Calculated properties

Formula, Symmetry, System, Method, Remark, ω_max(Γ) [cm⁻¹]
Na2HCl, R-3m, +2% biaxial strain in the (0001) plane, PBEsol, without LO-TO splitting, 639
ordered CaAl0.25Ga0.75SiH, P3m1, -, MACE-MPA-0 (machine-learned potential), without LO-TO splitting, 1206